GGA-PBE run on LaInPb [I41md] finished: a-axis length = 4.551 Å, c = 18.89 Å, crystal density = 7.824 g cm⁻³, mean NN distance = 3.090 Å